First-principles data

D022 niobium trialuminide, tetragonal D0_22-ordered, space group I4/mmm (No. 139) / PBEsol (remark: not checked against measurements) / total Fermi surface area, summed over both spins: 4.34 Å⁻² / ⟨v_F⟩: 4.18 ×10⁵ m/s / Fermi-level DOS per atom: 0.153 states/(eV atom)